Calculated properties

r²SCAN predicts that the (110) face of MgRuGa (space group I4mm) (6.7 Å film) has a work function of 4.16 eV.
HSE06+D3(BJ) predicts that a sheet of HfVS<sub>2</sub>Se<sub>2</sub> (space group Cm) (2 layers) (remark: doubtful) has a work function of 6.25 eV.
GGA-PBEsol predicts that a (010) film of Rh<sub>3</sub>CuZn<sub>2</sub> (about 13 Å thick ({110} on the underlying cubic axes), with Ag for the outermost Cu) has a work function of 4.97 eV.
GGA-PBEsol predicts that a (110) film of RuCuZn2 (about 8 Å thick, with Ni for the outermost Cu) has a work function of 4.72 eV.
HSE06 gives the (100) face of Zr<sub>4</sub>N<sub>5</sub> (space group I4/m) (14.4 Å film) a work function of 2.11 eV.
rev-vdW-DF2 gives the (110) face of Cu<sub>4</sub>Si (space group I4/m) (7.9 Å film) a work function of 4.34 eV.
mBEEF gives the (001) face of Y<sub>2</sub>GeAs (space group Cmcm) (7.9 Å film) a work function of 3.37 eV.
HSE06 gives the (010) face of Sr<sub>2</sub>ZnAl<sub>3</sub> (space group Cm) (4.7 Å film) a work function of 3.15 eV.
rev-vdW-DF2 predicts that the (100) surface of PtIn5 (space group I4/mcm) (10.5 Å film) has a work function of 4.23 eV.
r²SCAN predicts that a (110) film of LaZrPd<sub>2</sub> (about 7 Å thick (on the ordered crystal's own axes), with Lu for the outermost La) has a work function of 3.59 eV.
r²SCAN predicts that the (11-20) surface of SrNi2Ge (space group R-3m) (4.1 Å film) has a work function of 3.37 eV.
HSE06 gives the (001) face of Y<sub>4</sub>CTe<sub>2</sub> (space group C2/m) (14.6 Å film) a work function of 2.68 eV.